Simulation summary

CsMg2(BF4)5 (R3m) / r2SCAN meta-GGA / magnetic moment: 0.00 μB/atom